DFT results

Task: estimate the r2SCAN on HSE06 geometries result for a complex of a Li interstitial and a Ge-for-Si substitution in low quartz (silica) (charge 0, spin 1/2, about C1 symmetry, nucleus: Li with 4 O at 1.83 to 2.00 Å and 1 Si at 2.58 Å, part of the defect, 2.75 Å from the atom with the most spin) (remark: this charge is never the stable one).
Answer: isotropic HFCC of ⁷Li 0.22 MHz, ⁷Li dipolar hyperfine coupling T (A∥ = a_iso + 2T) 1.06 MHz, ⁷Li quadrupolar coupling constant CQ -0.15 MHz and site spin magnetisation (Voronoi-cell integration) 0.002 electrons

Q: What does r²SCAN give for an O atom (bonded to 1 In and 3 Zn; 3.32 Å from the defect) at an O vacancy with one H 3.4 Å away (charge -1; as H on metal; the missing O was bonded to 3 In and 1 Zn; the metals nearest to the vacant site are In at 1.7 Å, Zn at 2.0 Å, Zn at 2.2 Å, Zn at 2.7 Å and Zn at 3.0 Å) in amorphous InZnO_x (In/Zn = 1/3) (remark: not checked against measurements; a learned potential made the glass; it may ionize in a larger cell; metals trap two of the electrons, and in HSE06 such forms are almost never as stable as charge +1; without the cell's charged background, about 0.2 eV higher per unit of positive charge; with the core hole its sign may differ)?
A: The initial-state contribution to the O 1s binding energy shift from the average over O atoms in the defect-free film is -0.34 eV and the defect-induced initial-state shift in the O 1s binding energy of the same atom is 0.01 eV.

Q: What does transition-state theory on RPBE//r2SCAN+rVV10 give for the etch step (*NH)2(*O)Si(OH) + HF(g) + HF(g) → (*NH)(*O)SiF(OH) + *NH2 + HF(g) (HF breaking the Si-N back bond, with a second HF as the proton's relay) on Si2N2O (amorphous, surface groups per nm²: 1.7 NH2, 3.4 OH, 3.4 NH) (cleavage of the 1.73 Å bond of the Si initially coordinated by O at 1.62 and 1.66 Å and N at 1.70 and 1.73 Å, cell area 1.18 nm²) (remark: r2SCAN+rVV10 missed its lab check on barriers; a higher saddle may lie on the way; its edge-sharing tetrahedra may be unusually reactive; one patch of a glass that a learned potential made; one site of one small amorphous model; the surface is metastable, as it has a lower form)?
A: The log10(k/s⁻¹) for barrier crossing from the adsorbed state at 25 °C is -3.5, the log10(k/s⁻¹) for barrier crossing from the adsorbed state at 250 °C is 3.6 and the log10(k/s⁻¹) for barrier crossing from the adsorbed state at 600 °C is 7.3.

Q: What does r2SCAN+rVV10 give for rock salt-type ZnS:Ca (25% of cations) (unstressed, disorder represented by a single Zn36Ca12S48 quasirandom cell) (remark: this method missed its lab check)?
A: The energy relative to the wurtzite phase is 230.5 meV per formula unit.

Q: What does rev-vdW-DF2 give for the band of the symmetric Mo-N stretch of NH2 bonded to two Mo (one mode per cell) at the reacting site after the step NH3 → NH2* + H* (NH3 dissociates at a bond to H) on adsorbate-free Mo(110) (supercell cross-section 1.1 nm²) (remark: not checked against measurements; the product may have lower forms)?
A: The absolute IR intensity A per cell (E-field perpendicular to the surface) is 0.8 km/mol.

Q: What does r²SCAN give for a Zn atom (bonded to 4 O; 2.02 Å from the defect) at an O vacancy (charge +2; the missing O was bonded to 1 In and 3 Zn; nearest metals Zn at 1.8 Å, Zn at 2.0 Å, In at 2.7 Å, Zn at 2.7 Å and In at 3.3 Å) in amorphous InZnO_x (In/Zn = 2/1) (remark: such values missed their lab check; a learned potential made the glass)?
A: The ⁶⁷Zn C_Q is 26.8 MHz and the quadrupolar asymmetry is 0.37.

Q: What does GGA-PBEsol give for perovskite-phase SrHfO3 with 2 erbium substituted for hafnium and 1 oxygen vacancy for every 8 formula units (min-energy config. found, stress = 0, SG Pm, axes apc ≤ bpc ≤ cpc) (remark: not checked against measurements)?
A: The a-axis length is 4.080 Å, the b lattice parameter is 4.108 Å, the c-axis length is 4.116 Å, the Vf.u. is 68.99 Å^3, the average bond angle at the anions bridging octahedra is 154.7 ° and the largest cell-angle deviation Δθ_max from 90° is 0.6 °.

Q: What does harmonic transition-state theory on RPBE//rev-vdW-DF2 give for Ti(CH3)Cl3* → TiCl3* + CH3* on C54-TiSi2(111) (Si-terminated) with 8.8 Si/nm² preadsorbed (cell cross-section 1.36 nm^2) (remark: may be too fast, as any rise to the separated fragments isn't counted; the reactant is unbound in this method, so this means little)?
A: The base-10 logarithm of the forward reaction rate constant in s⁻¹ at 200 °C is 8.4, the base-10 logarithm of the forward reaction rate constant in s⁻¹ at 300 °C is 9.0 and the base-10 logarithm of the forward reaction rate constant in s⁻¹ at 400 °C is 9.5.

Q: What does rev-vdW-DF2//r2SCAN+rVV10 give for the reaction Cu* + I* + 2 pyridine(g) → Cu vacancy + CuI(py)2(g) (py = pyridine) at a top Cu atom (originally bonded to 3 I) on CuI(110) (1.52 nm² cell) (remark: not checked against measurements; includes a rearrangement of the surface; the vacancy's form may be peculiar to r2SCAN+rVV10)?
A: The overall reaction energy per atom removed is 0.83 eV.

Q: What does r2SCAN on HSE06 geometries give for a Mn interstitial in α-germanium (a = a_exp, q = +2, S = 5/2, nearly Td)?
A: The total spin population on the Ge atoms is 0.82 electrons and the total spin population on the Mn atoms is 4.18 electrons.

Q: What does PBEsol on r2SCAN geometries give for an extra Ti atom in porous organosilicate glass (SiCOH) with two methyl groups to three Si (charge 0, mean over cells' lowest sites) (remark: not checked against measurements; the glass is a bond-switching model)?
A: The insertion energy relative to bulk Ti is 2.25 eV and the solution energy relative to an isolated Ti atom is -3.57 eV.

Task: estimate the r2SCAN+rVV10 result for a top Ga atom (originally bonded to 5 F) carrying 1 PEt3 on (01-12) GaF3 at the fivefold site (2.01 nm^2 surface supercell) (remark: a state may be metastable).
Answer: atomic charge of Ga from Bader analysis 1.95 e, total Bader charge on the ligands 0.51 e, displacement of the Ga atom away from the surface 0.44 Å, shortest bond length between the Ga atom and the surface 1.91 Å and Nb(Ga–surface), remaining 5

Task: estimate the HSE result for a Re-for-Si substitution in zinc-blende Si0.5Ge0.5 (F-43m) (chemically ordered alloy, most stable configuration at every charge state) (remark: not checked against measurements).
Answer: (−/0) defect level above the top of the valence band 0.44 eV, pressure coefficient of the energy separation from the VBM up to the (0/-1) level -3 meV/GPa and shift per unit pressure of the (0/-1) trap depth measured from the conduction band edge, EC − ET -14 meV/GPa

Q: What does r2SCAN-D4/SMD//B3LYP-D4 give for the aqueous cleavage of the Si-H bond of SiH-H on an edge of a ten-atom cage cut from silicon and capped with H, as on a (100) face (a cluster model of silicon) by OH⁻ with N(CH3)4⁺ (3 further explicit waters, etchant at 1 mol/L, its parts already together, associative path) (remark: this method missed its lab check; in ωB97M-V/SMD it lies below a neighboring minimum, so is no barrier from that side)?
A: The Gibbs energy ΔG of transition state 3 (hydrogen transfer step) with respect to infinitely separated reactants at 25 °C is 31.6 kJ mol⁻¹.

Task: estimate the ωB97M-V//r2SCAN+rVV10 result for pyridine adsorbed on bare 4H-SiC(11-20) (non-dissociative adsorption, θ = 0.93 nm⁻²) (remark: the same calculation in r2SCAN+rVV10 missed its lab check).
Answer: adsorption energy, defined as E(adsorbate/surface) − E(surface) − E(free adsorbate) -3.94 eV

Task: estimate the PBEsol on r2SCAN geometries result for Au in solid solution in ditungsten carbide (P-31m) (chemical potentials bounded by the elemental phases or spontaneous vacancy formation, competing compounds not considered) (remark: the same calculation in r2SCAN missed its lab check).
Answer: equilibrium Ea for W-vacancy-assisted diffusion from the ground-state site, W-rich 4.55 eV and activation energy for W-vacancy-mediated diffusion at equilibrium under C-rich conditions, referenced to the most stable site 4.44 eV

Task: estimate the TASK on r2SCAN geometries result for InGaZnO4 (R3m) with Ge on 11.1% of the Zn sites (1.4×10²¹ cm⁻³) (crystal with Ga and Zn in separate layers, periodic array of neutral dopants, at the undoped r2SCAN lattice, site symmetry m, no spin-orbit coupling) (remark: not checked against measurements).
Answer: calculated band gap Eg of the undoped host 2.671 eV

Q: What does r2SCAN+rVV10 on r2SCAN geometries give for the recoil ejection of AlF from the surface of initially bare Al(100), then modified (added F: 12.6 per nm²) (kick along the outward normal to the group AlF as a whole with ligands that it shared with its neighbours, which has 5 Al-F, 2 Al-Al and 1 F-Al bonds to the surface and whose Al lies 1.16 Å below the highest atom, 1.27 nm² cell at 0 K) (remark: the same calculation in r2SCAN missed its lab check on differences between elements' cohesive energies)?
A: The energy cost of removing a neutral AlF group with both fragment and surface held rigid is 9.96 eV.

Q: What does rev-vdW-DF2 give for a 6-atom Bi cluster on Si(111), with one CH3 on each top Si atom (lowest form found, unreacted with the surface) (remark: the same calculation in r2SCAN+rVV10 missed its lab check)?
A: The island binding energy per atom with respect to well-separated adatoms (> 0 if bound) is 2.15 eV, the adatom detachment energy (one atom, final state an isolated adatom) is 2.66 eV, the average energy per atom needed to remove all atoms of the cluster from the surface to vacuum as free atoms is 2.31 eV, the fragmentation energy into adsorbed clusters of 4 and 2 atoms is 1.27 eV and the fragmentation energy into adsorbed clusters of 3 and 3 atoms is 2.69 eV.

Task: estimate the LDA result for rutile TiO2 with 1 Ti replaced by In and 1 O by Cl in a supercell of 16 formula units (most stable configuration found, fully relaxed cell, monoclinic Cm, parent rutile axes with a ≤ b, monodomain, constant strain, T = 0 K) (remark: the same calculation in r2SCAN+rVV10 missed its lab check; the rutile cell can't hold a distortion that may lower it; a very soft mode makes the permittivity uncertain along one axis; the cell is polar, so this may be a frozen ferroelectric's response; undoped rutile TiO2 comes out much too soft).
Answer: lowest principal value of the static dielectric constant κ 45.8, middle eigenvalue of ε_static 123 and maximum static dielectric eigenvalue ε_max 388

Q: What does r²SCAN give for migration of the B interstitial in tantalum hemicarbide (P-3m1) (remark: not checked against measurements; a lower path may have been missed)?
A: The classical (001) in-plane migration barrier (no ZPE) is 3.72 eV and the zero-point-corrected activation energy for migration in the (001) plane is 3.68 eV.

Task: estimate the r2SCAN+rVV10 result for cation-anion co-doped m-Hf0.5Zr0.5O2 (P21/c), Al on 6.25% of cation sites, F on 3.12% of anion sites (unstressed, disorder represented by a single Hf15Zr15Al2O62F2 quasirandom cell).
Answer: average QTAIM atomic charge of Al 2.60 e, average QTAIM atomic charge of Hf 2.72 e, average QTAIM atomic charge of Zr 2.68 e, average QTAIM atomic charge of O -1.36 e and average QTAIM atomic charge of F -0.85 e

Task: estimate the r2SCAN+rVV10 result for the etch step *TiF + HCl(g) → *TiF-Cl + H (on 1 O), where Cl is shared with Ti (HCl splitting its H-Cl bond) on fluorinated anatase TiO2(101), with 5.2 terminal F and 5.2 bridging F per nm² (at a site with one Ti that starts bonded to O at 1.86, O at 1.93, O at 1.93, O at 1.96, O at 2.00 and F at 1.98 Å, 1.16 nm² cell) (remark: charges from the smooth valence density).
Answer: overall Bader (AIM) charge on the atoms of gas-phase origin at the TS geometry -0.01 e and summed Bader partial charge of the atoms supplied by the gas (after reaction, before product desorption) 0.17 e

Task: estimate the r²SCAN result for an O atom (of a hydroxyl; neighbours Ga at 1.92 Å (which has 4 O), Ga at 1.95 Å (4 O); H at 0.974 Å; 0.97 Å from the defect) at an O vacancy holding two H (charge +2; as one H on metal and a hydroxyl; the missing O was bonded to 2 Ga and 1 Zn; nearest metals Ga at 1.9 Å, Ga at 1.9 Å, Ga at 3.5 Å, Zn at 3.8 Å and Ga at 3.8 Å) in amorphous Ga-Zn oxide (Ga:Zn = 1:1) (remark: not checked against measurements; a learned potential made the glass; includes a lasting rearrangement of the glass; without the cell's charged background, about 0.2 eV higher per unit of positive charge; with the core hole its sign may differ).
Answer: initial-state contribution to the O 1s binding energy shift from the average over O atoms in the defect-free film 1.07 eV and defect-induced initial-state shift in the O 1s binding energy of the same atom 1.11 eV